First-principles data

* triclinic Au10Zn2Bi [P-1], Ga dopant on a Zn site (Ga_Zn) (site 1 of 2), 1-in-4 replacement: rev-vdW-DF2 (remark: doubtful: it includes the strain energy of another functional's geometry) substitution energy 0.09 eV
* trigonal TaNiGa [P31m], Ge dopant on a Ga site (Ge_Ga), 1-in-9 replacement: HSE substitution energy 0.16 eV
* monoclinic HfAg4Au4 [Cm]: MACE-MPA-0 (machine-learned potential) bulk modulus 102 GPa
* monoclinic bismuth oxyselenide (001) [C2/c], d_slab = 5.7 Å: HSE theoretical smallest direct gap 3.200 eV
* rhombohedral Sc4PtCu2Ga [R-3m], Y dopant on a Sc site (Y_Sc) (14-fold site), 1-in-16 replacement: GGA-PBEsol density of states within about 0.4 eV of the Fermi level 0.681 states/eV per atom
* monoclinic GaSi3C3N [Pm], Zn dopant on a Ga site (Zn_Ga), 1-in-4 replacement: r²SCAN net spin moment of the cell 0.998 μB, largest spin moment on one atom 0.256 μB
* rhombohedral Fe5Al2 [R-3m]: r²SCAN density of states within about 0.2 eV of the Fermi level 0.628 states/eV per atom, spin polarisation near the Fermi level -44.22 %, largest spin moment on one atom 2.567 μB
* tetragonal Ca3Pd2Ag (110) [P4/mmm], d_slab = 5.0 Å: r²SCAN density of states within about 0.2 eV of the Fermi level 0.404 states/eV per atom
* monoclinic Sn2GeSi3C2 [Pm]: r²SCAN density of states within about 0.4 eV of the Fermi level 0.175 states/eV per atom
* MoAl, (100) thin film, thickness ≈ 8 Å, Pt substituted for the outermost Al: r²SCAN density of states within about 0.2 eV of the Fermi level 0.504 states/eV per atom
* monoclinic lithium peroxide [C2/m], Mg dopant on a Li site (Mg_Li), x_Mg = 4.17%: HSE lattice constant a 5.662 Å, lattice constant b 3.480 Å, lattice constant c 3.925 Å, mean distance from the doped site to its 5 nearest neighbours 2.014 Å, change in volume per atom 2.138 %
* NiAg2Zn5 [I4/mmm], (100) surface, 8.0 Å film: GGA-PBEsol surface energy 1.22 J/m²
* orthorhombic Hf2TaMoSi2 [Pmc2_1]: HISS density of states within about 0.4 eV of the Fermi level 0.189 states/eV per atom
* tetragonal dizirconium silicide [I4/mcm], Ag dopant on a Si site (Ag_Si), 1-in-8 replacement: MVS density of states within about 0.4 eV of the Fermi level 0.592 states/eV per atom
* orthorhombic MnZn2N3 (100) [Cmc2_1], d_slab = 4.7 Å: r2SCAN+rVV10 (remark: not the ground state; doubtful: it includes the strain energy of another functional's geometry) surface energy 1.46 J/m²
* tetragonal LaFeRuGe2 [I-4m2], neutral vacant Ge site (Va_Ge), 25-atom supercell, referenced to the pure elements: GGA-PBEsol (remark: doubtful: the cells may be in different spin or electronic states, so their differences needn't come from the stated change) formation energy 2.93 eV
* monoclinic Sr3In4Al2 (010) [C2/m], d_slab = 9.7 Å: HISS (remark: doubtful: it includes the strain energy of another functional's geometry) surface energy 0.82 J/m²
* orthorhombic PdNi2B (010) [Cmcm], d_slab = 8.3 Å: GGA-PBEsol work function 4.90 eV
* triclinic AgAu3Hg4Se4 [P-1]: r2SCANh theoretical band gap 0.92 eV
* MgCuZn2Se4 [I-42m], (100) surface, 14.0 Å film: HSE theoretical band gap 0.00 eV
* rhombohedral Ru4Si3Ge [R3]: PBE0 theoretical band gap 1.34 eV
* TiPd2Sn [I4/mmm], (100) surface, 6.4 Å film: TM work function 4.42 eV
* monoclinic FeIr5 [Cm]: HSE theoretical band gap 0.00 eV
* Hf2CoAl8 [Cmmm], Sn substituting for Al (site 1 of 3), 1 in 24: r²SCAN density of states within about 0.4 eV of the Fermi level 0.351 states/eV per atom